{"formula": "polar orthorhombic (Pca21) Hf0.5Zr0.5O2 with Cr on 12.5% of the cation sites and compensating vacancies on 3.12% of the O sites", "case": "stress-free, one quasi-random Hf14Zr14Cr4O62 cell", "xc": "PBEsol", "remark": "not checked against measurements", "a [angstrom]": 5.225, "lattice constant b [angstrom]": 5.009, "lattice constant c [angstrom]": 5.035}
{"formula": "the reaction SiBrCH3* → SiCH3* + Br* on Si-terminated tetragonal MoSi2(112)", "xc": "r2SCAN+rVV10//rev-vdW-DF2", "remark": "not checked against measurements; the surface itself rearranges", "energy change of the surface reaction, each species adsorbed on its own [eV]": -0.39}
{"formula": "gaseous IrHCl2", "case": "name: dichlorohydridoiridium", "xc": "binary-encounter-Bethe (BEB) theory on Hartree-Fock orbitals with an ωB97M-V threshold", "remark": "not checked against measurements; Hartree-Fock's electronic state may differ from DFT's", "total electron-impact ionization cross section at 70 eV [Å²]": 11.3, "total electron-impact ionization cross section at 100 eV [Å²]": 11.0, "total electron-impact ionization cross section at 200 eV [Å²]": 8.78, "total electron-impact ionization cross section at 500 eV [Å²]": 5.18, "total electron-impact ionization cross section at 1000 eV [Å²]": 3.15}
{"formula": "monoclinic HfO2", "sg": "P21/c", "case": "vacancy of O next to interstitial H, charge -1, on the O site with 4 Hf at 2.14 to 2.25 Å", "xc": "r2SCAN", "remark": "such values missed their lab check, which had only other elements; the frozen core may make Hf's shifts 10 to 20% too large", "initial-state Hf 4f core-level binding energy shift relative to the pristine crystal for an atom 1.8 Å from the defect center [eV]": -0.63, "initial-state Hf 4f core-level binding energy shift relative to the pristine crystal for an atom 2.0 Å from the defect center [eV]": -0.66, "initial-state Hf 4f core-level binding energy shift relative to the pristine crystal for an atom 2.4 Å from the defect center [eV]": -0.16, "initial-state Hf 4f core-level binding energy shift relative to the pristine crystal for an atom 2.9 Å from the defect center [eV]": -0.61, "initial-state Hf 4f core-level binding energy shift relative to the pristine crystal for an atom 3.2 Å from the defect center [eV]": -0.22, "initial-state Hf 4f core-level binding energy shift relative to the pristine crystal for an atom 4.3 Å from the defect center [eV]": -0.42}
{"formula": "hydroxylated α-Al2O3(0001), with 15.3 bridging OH per nm²", "case": "Al atom (bonded to F and 2 C, and to O of the surface) of intact adsorbed AlMe2F, coverage 0.73 per nm²", "xc": "r2SCAN ΔSCF on r2SCAN+rVV10 geometries", "remark": "not checked against measurements", "core-level Al 2p3/2 binding-energy shift (relative to Al bonded to F and 2 C in gaseous AlMe2F) [eV]": -2.77, "initial-state part of the Al 2p3/2 shift (relative to Al bonded to F and 2 C in gaseous AlMe2F) [eV]": -1.54, "final-state (screening) part of the Al 2p3/2 shift (relative to Al bonded to F and 2 C in gaseous AlMe2F) [eV]": -1.23}
{"formula": "wurtzite AlN", "sg": "P63mc", "case": "Y on Al's site next to a vacancy of Al, net spin 2 μB at charge +1 and 3 μB at charge 0, in a metastable form at charge 0", "xc": "r2SCAN", "remark": "the same atoms are lower as another defect; a lower electronic state was found; from an extrapolated curve; such barriers missed their lab check, and real ones can be far lower", "classical hole trapping barrier from configuration-coordinate potential energy curves, defect charge 0 before capture [eV]": 0.58}
{"formula": "gas-phase dissociative electron attachment e⁻ + Mo(iPr)Cl5 → Mo(iPr)Cl4 + Cl⁻", "xc": "PBE0-D3(BJ)//ωB97X-D3(BJ)", "remark": "not checked against measurements", "thermodynamic threshold energy at 0 K [eV]": -2.04}
{"formula": "W(110) (clean surface)", "case": "reaction Hf(NMe2)4 → Hf(NMe2)3* + NMe2* (Hf(NMe2)4 = tetrakis(dimethylamido)hafnium) at a full inhibitor layer of 3-hexyne (bound by hexyne → C6H9* + ½ H2; 3.4 per nm²), less one molecule per cell,, A = 1.48 nm², P = 10 Pa", "xc": "transition-state theory on rev-vdW-DF2//r2SCAN+rVV10", "remark": "not checked against measurements; with estimated vibrations", "log10 of the rate constant from the adsorbed state in s⁻¹ at 250 °C": -4.6}